Crystal; Functional; Remark; Result; experiment
RhTe2/1L BiOI; r²SCAN+rVV10; -; "unrelaxed work of separation 0.239 J/m²; spacing 3.604 Å; work function of the contact 5.193 eV; change of vacuum level on adding the sheet -0.225 eV"; -
PtAs2(110) [Pa-3]/LiAlGe(110) [F-43m] interface; r²SCAN+rVV10; -; "work of separation 1.96 J/m²; shortest distance across 2.47 Å; interface dipole 1.11 eV"; -
Ni(111)/1L MoS2; r²SCAN+rVV10 with HSE06 band edges; this method failed a lab check: a barrier's change between two contacts, against spectra; "electron barrier 0.784 eV; hole barrier 1.293 eV"; -
AgCu2PS4(010) [Pmn2_1]/Ag2ZnSiS4(010) [Pc] heterostructure; r²SCAN+rVV10 with HSE06 band edges; -; "valence offset (film less substrate) 0.49 eV; conduction offset (film less substrate) 0.00 eV"; -
Cu(001) on top of Ta-terminated Ta2B(001); r²SCAN+rVV10; -; "work of separation 4.30 J/m²; work of adhesion (at most twice the metal's surface energy) 4.04 J/m²; contact angle 0 degrees; spacing 2.10 Å"; -
a-Dy0.9Al0.1O1.5/GaN interface; DFT-r2SCAN; a learned potential made the glass; "insulator density 7.736 g/cm³; insulator's optical permittivity 3.691"; -
In0.6875Ga0.3125As0.6875Sb0.3125/CdSe heterojunction on a (110) InAs substrate; HSE06 + SOC; this method failed a lab check: barrier for electrons; electron barrier from the first layer into the second 0.110 eV; -
MoTe2(0001) [P6_3/mmc]/CdS(10-10) [P6_3mc] heterostructure; r²SCAN+rVV10 with HSE06 band edges; -; "valence offset (film less substrate) 1.18 eV; conduction offset (film less substrate) 0.20 eV"; the interface of MoTe2 with CdS (wurtzite): valence band offset 0.9 eV (MoTe2's edge is the higher, textured CdS(0001) film on MoTe2(0001), photoemission)